## diamond cubic silicon (Fd-3m, no. 227), Cd<sub>Si</sub> defect, +1 charge state, S = 3/2, nearly tetrahedral (Td) symmetry
DD-PBE0 on HSE06 geometries results
summed spin population Σρ(Cd): 0.32 electrons
summed spin population Σρ(Si): 2.68 electrons